First-principles data

compound & space group & method & highest phonon frequency ω$_{max}$ [cm^-1] & maximum ω$_{LO}$(Γ) [cm^-1] & average phonon frequency [cm^-1] & Debye temperature from the first moment of the phonon density of states [K] & largest phonon DOS gap [cm^-1] & vibrational zero-point energy [meV/atom] \\
\hline
NaSCN & Pnma, #62 & r²SCAN & 2139 & 2139 & 416 & 798 & 1283 & 77.3 \\